[PBEsol] Sc₃Pd₂Ga (P4/mmm, #123): ΔEf = -0.82 eV per atom